Calculations on LaPdTl (P$\bar{6}$2m) with r2SCAN yield a bulk modulus B of 79 GPa.
Calculations on γ-Ag$_{2}$WO$_{4}$ (Fd$\bar{3}$m) with r2SCAN yield a bulk modulus B of 84 GPa.
With r2SCAN, we obtain for Mo$_{3}$Al$_{2}$C (P4$_{1}$32) a bulk modulus B of 232 GPa. In experiments on it, the bulk modulus is 221 GPa (β-Mn type, polycrystal, 298 K, high-pressure synchrotron XRD).
Calculations on SrLa$_{2}$WO$_{7}$ (P2$_{1}$/c) with r2SCAN yield a bulk modulus B of 106 GPa.
Calculations on Mg$_{2}$Pd$_{7}$Hg$_{3}$ (I4/mmm) with r2SCAN yield a bulk modulus B of 133 GPa.
Calculations on Hf$_{2}$Zr$_{2}$C$_{3}$ (C2/m) with r2SCAN yield a bulk modulus B of 185 GPa.
Calculations on Mg4VO5 (I4/m) with r2SCAN yield a bulk modulus B of 172 GPa.
With r2SCAN, we obtain for Nd$_{2}$CoOs$_{3}$ (R$\bar{3}$m) a bulk modulus B of 175 GPa.